Relaxed structures from a DFT study of Te on Ge's site at the 90° Shockley partial in Ge (Fd-3m)

They can include metastable forms and reference structures, such as a clean host or a free molecule. Learned potentials proposed many of the starting structures, and made any amorphous part.

The defect in the dipole's cell (Ge575Te, charge +1, net moment 1 μB), relaxed in r2SCAN:
576
Lattice="19.6782 -19.7375 0.0104 21.9969 19.7375 -0.0297 0 0 16.0607" pbc="T T T"
Ge 20.512 -16.854 0.027
Ge 22.792 -16.018 0.022
Ge 15.739 -13.552 0.022
Ge 22.695 -13.563 0.015
Ge 18.06 -12.732 0.022
Ge 24.973 -12.701 0.009
Ge 11.011 -10.3 0.025
Ge 18.022 -10.265 0.015
Ge 24.936 -10.262 0.002
Ge 20.344 -9.449 0.01
Ge 20.371 -6.986 0.007
Ge 15.731 -6.158 0.005
Ge 22.695 -6.164 -0.001
Ge 29.541 -6.239 0.002
Ge 8.614 -6.145 0.015
Ge 29.533 -3.809 -0.004
Ge 8.531 -3.668 0.005
Ge 15.832 -3.688 0.004
Ge 22.797 -3.702 -0.003
Ge 3.835 -2.878 0.029
Ge 18.204 -2.877 -0.001
Ge 18.52 -0.424 0.006
Ge 38.34 -0.449 0.015
Ge 1.147 0.419 0.046
Ge 7.677 2.917 0
Ge 21.15 2.873 -0.004
Ge 35.521 2.874 0.016
Ge 14.36 3.021 0.016
Ge 30.615 3.584 0.026
Ge 23.498 3.703 -0.007
Ge 37.842 3.72 0.008
Ge 16.662 3.767 0
Ge 30.651 6.087 0.01
Ge 16.721 6.204 0.002
Ge 23.609 6.164 -0.005
Ge 33.002 6.928 0.001
Ge 19.026 7.011 -0.005
Ge 25.951 6.974 -0.003
Ge 25.984 9.443 -0.002
Ge 19.047 9.46 -0.001
Ge 14.456 10.253 0.015
Ge 21.352 10.281 -0.007
Ge 28.317 10.259 0.011
Ge 14.422 12.687 0.04
Ge 21.319 12.738 -0.007
Ge 28.292 12.737 0.001
Ge 16.709 13.512 -0.009
Ge 23.624 13.563 -0.006
Ge 23.529 16.023 -0.004
Ge 18.906 16.827 0.001
Ge 31.835 -3.073 0.08
Ge 3.509 -0.414 0.092
Ge 7.956 0.449 0.078
Ge 13.925 0.644 0.275
Ge 32.178 -0.704 0.427
Ge 11.608 0.65 1.308
Ge 11.046 3.003 1.843
Ge 12.198 -6.082 1.948
Ge 12.234 -3.577 1.879
Ge 28.768 -0.457 1.939
Te 34.606 -0.511 1.861
Ge 24.337 0.406 1.927
Ge 8.718 7.064 1.937
Ge 17.059 -16.838 2.04
Ge 19.355 -16.007 2.037
Ge 19.242 -13.55 2.027
Ge 26.126 -13.528 2.001
Ge 14.513 -12.792 2.032
Ge 21.544 -12.729 2.021
Ge 14.503 -10.294 2.018
Ge 21.503 -10.272 2.015
Ge 28.372 -10.253 1.978
Ge 16.843 -9.461 2.025
Ge 30.687 -9.503 1.996
Ge 9.84 -9.438 2.031
Ge 23.805 -9.44 2.012
Ge 30.666 -7.086 1.998
Ge 16.874 -6.981 2.025
Ge 23.826 -6.989 2.008
Ge 9.846 -6.928 2.018
Ge 19.219 -6.168 2.017
Ge 26.134 -6.175 1.996
Ge 5.038 -3.689 2.042
Ge 19.323 -3.701 2.018
Ge 26.219 -3.721 1.995
Ge 35.18 -3.13 2.011
Ge 21.671 -2.873 2.003
Ge 28.531 -2.922 2.022
Ge 7.359 -2.827 2.05
Ge 14.678 -2.815 1.988
Ge 21.963 -0.419 1.983
Ge 17.49 0.426 2.035
Ge 39.404 0.44 2.018
Ge 4.271 2.886 2.023
Ge 17.719 2.883 2.012
Ge 24.655 2.859 1.986
Ge 34.182 3.513 2.037
Ge 27.05 3.643 1.98
Ge 20.039 3.709 2.005
Ge 6.515 3.768 1.985
Ge 13.274 3.9 1.996
Ge 34.169 6.047 2.01
Ge 27.129 6.126 1.992
Ge 20.145 6.167 2.003
Ge 13.3 6.305 2.007
Ge 29.491 6.919 2.034
Ge 15.609 7.037 2.009
Ge 22.466 6.996 2.001
Ge 29.509 9.425 2.015
Ge 15.61 9.465 2.018
Ge 22.501 9.457 2.003
Ge 17.901 10.284 2.006
Ge 24.822 10.28 2.003
Ge 17.868 12.731 2.006
Ge 24.798 12.746 2.005
Ge 20.159 13.55 2.005
Ge 27.119 13.58 2.008
Ge 20.066 15.998 2.006
Ge 22.341 16.848 2.003
Ge 22.043 19.312 2.014
Ge 32.955 -6.286 2.082
Ge 32.875 -3.856 2.13
Ge 15.177 -0.384 2.084
Ge 4.679 0.436 2.1
Ge 31.713 2.747 2.094
Ge 7.092 -0.355 2.204
Ge 31.07 0.341 2.358
Ge 11.743 -0.356 3.611
Ge 11.132 -2.764 3.914
Ge 27.65 0.379 3.929
Ge 9.891 3.855 3.864
Ge 9.876 6.278 3.921
Ge 20.523 -16.847 4.046
Ge 22.801 -16.008 4.041
Ge 15.748 -13.559 4.035
Ge 22.696 -13.558 4.03
Ge 18.067 -12.735 4.035
Ge 24.982 -12.728 4.02
Ge 11.009 -10.303 4.033
Ge 18.028 -10.272 4.028
Ge 24.938 -10.285 4.015
Ge 20.348 -9.454 4.023
Ge 27.23 -9.469 3.994
Ge 13.336 -9.427 4.016
Ge 20.375 -6.994 4.019
Ge 27.226 -7.042 4.002
Ge 13.351 -6.922 3.991
Ge 29.536 -6.313 4.004
Ge 22.693 -6.165 4.014
Ge 8.684 -6.056 4.036
Ge 15.713 -6.129 4.03
Ge 29.552 -3.908 4.01
Ge 22.792 -3.708 4.008
Ge 15.787 -3.647 4.035
Ge 8.673 -3.534 4.03
Ge 3.807 -2.886 4.04
Ge 18.18 -2.862 4.027
Ge 25.113 -2.886 3.999
Ge 3.488 -0.422 4.049
Ge 25.338 -0.43 3.977
Ge 38.369 -0.437 4.036
Ge 1.163 0.428 4.033
Ge 20.868 0.419 4.026
Ge 28.16 2.809 4.025
Ge 14.295 2.909 3.98
Ge 21.163 2.874 4.008
Ge 35.537 2.858 4.032
Ge 7.626 3.017 4.02
Ge 16.607 3.714 4.014
Ge 23.512 3.7 3.995
Ge 37.849 3.716 4.015
Ge 16.699 6.168 4.015
Ge 23.621 6.167 4.001
Ge 33 6.922 4.021
Ge 19.007 6.988 4.008
Ge 25.966 6.98 3.997
Ge 12.163 7.073 4.012
Ge 19.037 9.441 4.008
Ge 12.153 9.492 4.016
Ge 26.003 9.46 4.004
Ge 14.465 10.253 4.031
Ge 21.341 10.269 4.012
Ge 28.341 10.294 4.014
Ge 21.311 12.726 4.015
Ge 28.34 12.791 4.01
Ge 16.718 13.537 4.018
Ge 23.613 13.554 4.011
Ge 23.511 16.011 4.012
Ge 18.934 16.841 4.019
Ge 36.347 -3.743 4.073
Ge 18.497 -0.408 4.082
Ge 14.036 0.447 4.063
Ge 36.061 0.432 4.068
Ge 30.61 3.563 4.133
Ge 30.647 6.073 4.072
Ge 14.445 12.679 4.061
Ge 31.78 -3.009 4.176
Ge 8.055 0.629 4.308
Ge 31.246 -0.651 4.676
Ge 10.364 0.641 5.347
Ge 28.922 -0.643 5.728
Ge 10.925 2.983 5.873
Ge 19.237 -13.557 6.047
Ge 26.127 -13.51 6.042
Ge 14.56 -12.734 6.04
Ge 21.54 -12.736 6.04
Ge 14.53 -10.257 6.022
Ge 21.496 -10.28 6.034
Ge 28.384 -10.259 5.997
Ge 23.798 -9.455 6.022
Ge 30.684 -9.461 6.031
Ge 9.838 -9.444 6.042
Ge 16.863 -9.442 6.032
Ge 16.89 -6.974 6.026
Ge 23.813 -7.008 6.022
Ge 30.676 -7.041 6.035
Ge 9.845 -6.938 6.039
Ge 19.23 -6.164 6.025
Ge 26.119 -6.204 6.011
Ge 12.192 -6.09 6.015
Ge 26.175 -3.767 6.01
Ge 5.02 -3.711 6.037
Ge 19.337 -3.703 6.022
Ge 12.221 -3.587 5.989
Ge 28.478 -3.019 5.992
Ge 21.682 -2.872 6.017
Ge 35.168 -2.908 6.05
Ge 7.321 -2.823 6.027
Ge 21.974 -0.419 6.027
Ge 34.933 -0.441 6.008
Ge 24.305 0.425 6.002
Ge 39.457 0.437 6.039
Ge 4.277 2.9 6.039
Ge 17.705 2.875 6.024
Ge 24.631 2.877 6.013
Ge 13.235 3.744 5.997
Ge 20.036 3.702 6.013
Ge 27.005 3.687 6.01
Ge 6.526 3.793 6.049
Ge 13.269 6.189 6.003
Ge 20.142 6.164 6.015
Ge 27.109 6.156 6.015
Ge 34.236 6.153 6.027
Ge 8.735 7.047 5.956
Ge 15.575 6.993 6.022
Ge 22.468 6.985 6.011
Ge 29.465 6.959 6.045
Ge 15.593 9.435 6.035
Ge 22.5 9.447 6.016
Ge 29.499 9.449 6.028
Ge 17.893 10.256 6.014
Ge 24.822 10.265 6.014
Ge 17.871 12.701 6.017
Ge 24.793 12.732 6.016
Ge 20.156 13.551 6.023
Ge 27.11 13.561 6.016
Ge 20.074 16.006 6.033
Ge 22.355 16.851 6.026
Ge 22.112 19.322 6.038
Ge 17.047 -16.848 6.062
Ge 19.346 -16.016 6.057
Ge 32.976 -6.266 6.077
Ge 32.954 -3.845 6.126
Ge 14.632 -2.813 6.068
Ge 6.811 -0.385 6.137
Ge 4.509 0.433 6.083
Ge 17.319 0.431 6.092
Ge 31.997 2.806 6.124
Ge 34.321 3.679 6.052
Ge 14.894 -0.345 6.203
Ge 32.635 0.396 6.385
Ge 10.231 -0.389 7.626
Ge 27.927 0.346 7.82
Ge 10.853 -2.802 7.921
Ge 25.505 -0.432 7.941
Ge 9.893 3.841 7.914
Ge 22.703 -13.556 8.048
Ge 24.981 -12.691 8.041
Ge 18.024 -10.265 8.046
Ge 24.948 -10.249 8.033
Ge 13.345 -9.451 8.031
Ge 20.345 -9.447 8.041
Ge 27.249 -9.433 8.005
Ge 13.377 -6.963 8.006
Ge 20.372 -6.985 8.038
Ge 27.265 -6.994 8.017
Ge 15.731 -6.156 8.035
Ge 22.695 -6.162 8.03
Ge 29.572 -6.193 8.036
Ge 8.613 -6.144 8.045
Ge 36.33 -3.793 8.021
Ge 8.531 -3.668 8.035
Ge 15.831 -3.687 8.034
Ge 22.797 -3.701 8.028
Ge 29.603 -3.748 8.038
Ge 18.202 -2.876 8.03
Ge 25.128 -2.876 8.013
Ge 18.518 -0.423 8.037
Ge 38.357 -0.433 8.023
Ge 20.85 0.422 8.014
Ge 36.051 0.388 7.989
Ge 28.205 2.812 7.973
Ge 7.677 2.917 8.031
Ge 21.149 2.875 8.026
Ge 14.36 3.021 8.045
Ge 23.497 3.704 8.022
Ge 37.838 3.715 8.045
Ge 16.662 3.768 8.029
Ge 30.651 6.091 8.037
Ge 16.722 6.204 8.029
Ge 23.608 6.165 8.025
Ge 9.867 6.263 7.965
Ge 32.998 6.942 8.027
Ge 12.165 7.036 8.005
Ge 19.025 7.012 8.023
Ge 25.95 6.974 8.026
Ge 25.983 9.444 8.028
Ge 12.158 9.456 8.009
Ge 19.047 9.462 8.028
Ge 14.458 10.253 8.044
Ge 21.353 10.28 8.025
Ge 28.316 10.259 8.038
Ge 21.321 12.736 8.03
Ge 28.292 12.738 8.03
Ge 16.718 13.51 8.017
Ge 23.625 13.562 8.028
Ge 23.532 16.021 8.033
Ge 18.902 16.837 8.029
Ge 20.523 -16.85 8.067
Ge 22.801 -16.013 8.057
Ge 15.742 -13.557 8.054
Ge 18.06 -12.731 8.054
Ge 11.009 -10.291 8.053
Ge 3.838 -2.879 8.064
Ge 3.528 -0.413 8.141
Ge 1.178 0.425 8.11
Ge 7.954 0.449 8.112
Ge 35.536 2.827 8.055
Ge 30.619 3.589 8.053
Ge 14.433 12.684 8.074
Ge 31.913 -2.984 8.16
Ge 13.926 0.643 8.305
Ge 32.482 -0.64 8.667
Ge 11.608 0.65 9.338
Ge 34.772 -0.629 9.782
Ge 12.234 -3.576 9.909
Ge 11.046 3.002 9.873
Ge 26.128 -13.527 10.032
Ge 14.503 -10.294 10.047
Ge 21.503 -10.273 10.044
Ge 28.375 -10.251 10.008
Ge 30.688 -9.5 10.024
Ge 23.806 -9.439 10.042
Ge 30.678 -7.082 10.026
Ge 23.829 -6.988 10.037
Ge 9.845 -6.925 10.048
Ge 19.217 -6.168 10.047
Ge 26.138 -6.17 10.024
Ge 12.198 -6.081 9.978
Ge 19.321 -3.7 10.048
Ge 26.225 -3.717 10.022
Ge 35.212 -3.017 10.04
Ge 21.668 -2.873 10.032
Ge 14.678 -2.814 10.019
Ge 21.961 -0.418 10.013
Ge 28.779 -0.447 9.955
Ge 24.334 0.408 9.955
Ge 17.718 2.885 10.042
Ge 24.654 2.861 10.015
Ge 34.17 3.537 10.038
Ge 27.048 3.646 10.007
Ge 20.039 3.711 10.036
Ge 6.517 3.769 10.018
Ge 13.275 3.898 10.026
Ge 27.127 6.128 10.021
Ge 34.161 6.059 10.03
Ge 20.144 6.17 10.033
Ge 13.301 6.303 10.037
Ge 15.61 7.033 10.038
Ge 22.466 6.995 10.032
Ge 8.719 7.066 9.967
Ge 29.507 9.429 10.044
Ge 15.612 9.459 10.046
Ge 22.5 9.457 10.036
Ge 17.902 10.283 10.037
Ge 24.822 10.279 10.034
Ge 17.866 12.727 10.038
Ge 24.798 12.745 10.039
Ge 20.154 13.555 10.036
Ge 27.119 13.578 10.04
Ge 20.055 16.006 10.035
Ge 22.335 16.848 10.036
Ge 17.056 -16.851 10.07
Ge 19.349 -16.011 10.069
Ge 19.24 -13.554 10.058
Ge 14.506 -12.791 10.058
Ge 21.542 -12.729 10.051
Ge 16.841 -9.46 10.055
Ge 9.838 -9.433 10.06
Ge 16.873 -6.981 10.055
Ge 32.965 -6.29 10.115
Ge 5.039 -3.691 10.076
Ge 28.536 -2.911 10.05
Ge 7.361 -2.828 10.083
Ge 15.178 -0.383 10.115
Ge 4.688 0.436 10.145
Ge 17.49 0.427 10.066
Ge 39.378 0.422 10.053
Ge 31.706 2.767 10.126
Ge 4.275 2.886 10.058
Ge 29.488 6.925 10.06
Ge 22.027 19.31 10.056
Ge 32.952 -3.869 10.161
Ge 7.098 -0.357 10.242
Ge 31.072 0.362 10.366
Ge 11.744 -0.356 11.641
Ge 11.132 -2.764 11.945
Ge 35.757 0.358 11.876
Ge 9.892 3.852 11.895
Ge 24.979 -12.73 12.05
Ge 24.936 -10.287 12.044
Ge 27.228 -9.471 12.023
Ge 13.335 -9.426 12.045
Ge 20.371 -6.998 12.048
Ge 27.224 -7.045 12.03
Ge 13.351 -6.921 12.021
Ge 29.533 -6.316 12.027
Ge 22.69 -6.167 12.042
Ge 29.555 -3.912 12.031
Ge 22.789 -3.71 12.034
Ge 25.108 -2.885 12.022
Ge 25.34 -0.428 12.002
Ge 38.173 -0.439 11.996
Ge 27.655 0.379 11.95
Ge 35.489 2.83 12.017
Ge 14.296 2.91 12.011
Ge 21.163 2.875 12.039
Ge 16.607 3.714 12.045
Ge 23.513 3.7 12.026
Ge 37.813 3.689 12.032
Ge 16.699 6.167 12.046
Ge 23.621 6.167 12.033
Ge 9.875 6.274 11.95
Ge 32.995 6.93 12.044
Ge 19.007 6.989 12.041
Ge 25.967 6.979 12.028
Ge 12.162 7.068 12.041
Ge 19.035 9.442 12.042
Ge 12.151 9.485 12.043
Ge 26.003 9.459 12.035
Ge 21.34 10.271 12.043
Ge 28.342 10.293 12.045
Ge 21.307 12.728 12.044
Ge 28.341 12.789 12.041
Ge 23.61 13.553 12.043
Ge 23.506 16.011 12.041
Ge 18.896 16.848 12.039
Ge 20.519 -16.851 12.076
Ge 22.798 -16.01 12.072
Ge 15.73 -13.579 12.06
Ge 22.693 -13.56 12.06
Ge 18.051 -12.748 12.061
Ge 11.007 -10.299 12.063
Ge 18.021 -10.281 12.056
Ge 20.342 -9.46 12.052
Ge 8.685 -6.058 12.068
Ge 15.713 -6.128 12.06
Ge 36.327 -3.77 12.072
Ge 15.787 -3.646 12.066
Ge 8.674 -3.536 12.062
Ge 3.803 -2.888 12.072
Ge 18.18 -2.861 12.057
Ge 3.477 -0.424 12.086
Ge 18.497 -0.407 12.113
Ge 1.145 0.424 12.07
Ge 14.037 0.447 12.094
Ge 20.869 0.42 12.057
Ge 28.154 2.811 12.054
Ge 7.628 3.015 12.051
Ge 30.641 6.088 12.101
Ge 14.465 10.236 12.06
Ge 14.446 12.655 12.086
Ge 16.712 13.524 12.054
Ge 31.785 -3.016 12.167
Ge 30.593 3.586 12.152
Ge 8.062 0.628 12.341
Ge 31.21 -0.661 12.638
Ge 10.368 0.641 13.38
Ge 28.917 -0.656 13.752
Ge 10.927 2.983 13.904
Ge 28.379 -10.266 14.025
Ge 23.806 -7.013 14.05
Ge 26.111 -6.211 14.037
Ge 12.193 -6.091 14.045
Ge 26.161 -3.773 14.032
Ge 12.222 -3.587 14.02
Ge 28.461 -3.033 14.005
Ge 21.683 -2.873 14.046
Ge 35.139 -2.925 14.049
Ge 34.84 -0.464 13.98
Ge 24.311 0.423 14.031
Ge 39.33 0.413 14.012
Ge 24.631 2.875 14.045
Ge 13.236 3.744 14.028
Ge 20.036 3.701 14.045
Ge 27.004 3.686 14.042
Ge 34.304 3.677 14.05
Ge 13.269 6.189 14.033
Ge 20.143 6.163 14.047
Ge 27.11 6.156 14.048
Ge 34.229 6.152 14.048
Ge 8.733 7.041 13.985
Ge 22.468 6.984 14.042
Ge 22.5 9.446 14.046
Ge 24.822 10.264 14.045
Ge 17.865 12.7 14.048
Ge 24.793 12.731 14.045
Ge 27.11 13.559 14.047
Ge 20.06 16.013 14.045
Ge 22.031 19.317 14.044
Ge 17.022 -16.857 14.076
Ge 19.328 -16.027 14.079
Ge 19.225 -13.566 14.073
Ge 26.124 -13.514 14.071
Ge 14.555 -12.738 14.065
Ge 21.53 -12.743 14.068
Ge 14.527 -10.259 14.05
Ge 21.489 -10.286 14.062
Ge 23.792 -9.461 14.051
Ge 30.679 -9.473 14.058
Ge 9.839 -9.447 14.075
Ge 16.861 -9.445 14.061
Ge 30.664 -7.055 14.059
Ge 16.889 -6.976 14.055
Ge 9.846 -6.94 14.072
Ge 32.966 -6.29 14.093
Ge 19.23 -6.166 14.054
Ge 32.931 -3.874 14.124
Ge 5.02 -3.712 14.067
Ge 19.337 -3.704 14.051
Ge 7.321 -2.824 14.057
Ge 14.633 -2.813 14.1
Ge 21.978 -0.42 14.057
Ge 4.511 0.432 14.11
Ge 17.32 0.431 14.123
Ge 31.972 2.829 14.137
Ge 4.276 2.898 14.068
Ge 17.705 2.876 14.056
Ge 6.525 3.791 14.078
Ge 15.575 6.991 14.055
Ge 29.464 6.962 14.079
Ge 15.593 9.431 14.068
Ge 29.499 9.45 14.062
Ge 17.891 10.254 14.052
Ge 20.148 13.556 14.05
Ge 22.342 16.851 14.052
Ge 6.812 -0.386 14.166
Ge 14.894 -0.345 14.234
Ge 32.553 0.41 14.331
Ge 10.233 -0.39 15.656
Ge 27.935 0.339 15.853
Ge 36.05 0.443 15.888
Ge 9.893 3.842 15.944
Ge 27.236 -9.454 16.033
Ge 13.377 -6.965 16.036
Ge 27.238 -7.021 16.046
Ge 36.327 -3.777 16.016
Ge 25.128 -2.88 16.043
Ge 10.853 -2.803 15.951
Ge 25.509 -0.435 15.973
Ge 20.853 0.42 16.044
Ge 28.203 2.807 16.005
Ge 9.866 6.263 15.995
Ge 12.165 7.036 16.035
Ge 12.156 9.456 16.039
Ge 13.346 -9.454 16.061
